magnesia (MgO) [Fm$\bar{3}$m], Re at the Mg position, charge +2, spin 3/2, about Oh symmetry, nucleus: Mg with 6 O at 2.05 to 2.15 Å, 3.04 Å from the atom with the most spin, mean of 12 alike by r2SCAN on HSE06 geometries (remark: the isotropic part lacks core polarization) -> isotropic hyperfine constant a(²⁵Mg) -0.59 MHz, axial component b of the ²⁵Mg hyperfine tensor (A$_{∥}$ = A$_{iso}$ + 2b) -0.15 MHz
ZB indium(III) phosphide, complex of a P-on-In antisite defect and Mg at the In position, charge 0, spin 1/2, about C1 symmetry, nucleus: Mg with 4 P at 2.50 to 2.64 Å, part of the defect, 4.78 Å from the atom with the most spin by DD-PBE0 on HSE06 geometries (remark: the isotropic part lacks core polarization) -> isotropic hyperfine constant a(²⁵Mg) 0.32 MHz, axial component b of the ²⁵Mg hyperfine tensor (A$_{∥}$ = A$_{iso}$ + 2b) -0.03 MHz
wurtzite aluminum nitride, complex of Y at the Al position and Mg at the Al position, charge +1, spin 1, about C1 symmetry, nucleus: Mg with 4 N at 1.96 to 2.11 Å, part of the defect, 2.1 Å from the atom with the most spin by DD-PBE0 on HSE06 geometries (remark: the isotropic part lacks core polarization) -> isotropic hyperfine constant a(²⁵Mg) 3.65 MHz, axial component b of the ²⁵Mg hyperfine tensor (A$_{∥}$ = A$_{iso}$ + 2b) -1.32 MHz
HfZrO4 [Pc], Mg on Hf's site next to Y on Hf's site, polar orthorhombic phase, Hf and Zr in alternate (001) planes, charge 0, spin 1/2, about C1 symmetry, nucleus: Mg with 6 O at 1.98 to 2.32 Å, part of the defect, 3.04 Å from the atom with the most spin by PBEsol on HSE06 geometries (remark: a lower, rearranged state exists; the isotropic part lacks core polarization) -> isotropic hyperfine constant a(²⁵Mg) 0.25 MHz, axial component b of the ²⁵Mg hyperfine tensor (A$_{∥}$ = A$_{iso}$ + 2b) -0.10 MHz